First-principles data

Compound & Space group & Functional & Remark & Formation energy [eV per atom] & experiment \\
\hline
B2 CoAl & Pm-3m & PBE & - & -0.61 & formation enthalpy -110 kJ/mol, or -0.56 eV/atom \\
orthorhombic titanium molybdenum tungsten silicide Ti$_{2}$MoWSi$_{8}$ & C222, #21 & r2SCAN & doubtful: it includes the strain energy of another functional's geometry & -0.42 & - \\
tetragonal Sn$_3$ZrO$_8$ & No. 121 & r2SCAN & - & -2.21 & - \\
orthorhombic B$_3$N$_2$P & No. 44 & PET-OMat-S+D3(BJ) (machine-learned potential) & - & -0.65 & - \\
Ti3CoNi2GeSi2 & Pm & PBEsol & - & -0.81 & - \\
monoclinic SeS$_{11}$ & No. 5 & PET-OMat-S (machine-learned potential) & doubtful: it includes the strain energy of another functional's geometry & 0.06 & - \\
orthorhombic Al$_8$Cu$_4$NiCoPt$_2$ & No. 42 & revPBE & - & -0.51 & - \\
RuCo3Ni2 & P3m1 & PBEsol & - & 0.09 & - \\
rhombohedral ordered Mg₀.₅Zn₀.₅Sn₀.₅Ge₀.₅O₃ & R3 & PBE & doubtful: it includes the strain energy of another functional's geometry & -1.79 & - \\
Li2CdGeO4 & Pmn21 & LDA & - & -2.03 & - \\
orthorhombic WNbS$_4$ & No. 59 & PBE+D3(BJ) & - & -1.07 & - \\
orthorhombic Pt$_3$Cu$_2$La & No. 65 & PBEsol & - & -0.62 & - \\